RaAgSb (P6_3/mmc, hexagonal) by r²SCAN+rVV10 → enthalpy of formation -0.8 eV per atom
NaAgCuAuS2 (P4/nmm, tetragonal) by DFT-r2SCAN → enthalpy of formation -0.4 eV per atom
SrFeN (Cmcm, orthorhombic) by DFT-r2SCAN → enthalpy of formation -0.5 eV per atom
Be2Al2O5 (C2/c) by DFT-r2SCAN → enthalpy of formation -3.1 eV per atom
Co2RuGa4 (P4/mmm, tetragonal) by DFT-r2SCAN → enthalpy of formation -0.2 eV per atom
A-lanthanum sesquioxide by DFT-r2SCAN → enthalpy of formation -3.7 eV per atom; vs measured: formation enthalpy = -1793.7 kJ/mol (A-type, 298 K)
NiScRhO5 (Cc) by r²SCAN+U → enthalpy of formation -1.8 eV per atom
Sc2IrO5 (P-1, triclinic) by DFT-r2SCAN → enthalpy of formation -2.6 eV per atom
SbBrCl6 (C2/m, monoclinic) by optB86b-vdW → enthalpy of formation -0.6 eV per atom
Ba3GaTiN4 (Pnna, orthorhombic) by DFT-r2SCAN → enthalpy of formation -1.0 eV per atom
Mn3Ga2Si4 (Cmcm, orthorhombic) by DFT-r2SCAN → enthalpy of formation -0.2 eV per atom
Sc2MnFeRu2 (Ama2, orthorhombic) by DFT-r2SCAN → enthalpy of formation -0.3 eV per atom
Mn4OsIr2Ga (Pmm2) by DFT-r2SCAN → enthalpy of formation -0.3 eV per atom
Au2HfS3 (P-1, triclinic) by r²SCAN+rVV10 → enthalpy of formation -0.8 eV per atom
YVS3 (C2/m, monoclinic) by r²SCAN+rVV10 → enthalpy of formation -1.7 eV per atom
Pt4Ga7 (P-43m) by DFT-r2SCAN → enthalpy of formation -0.5 eV per atom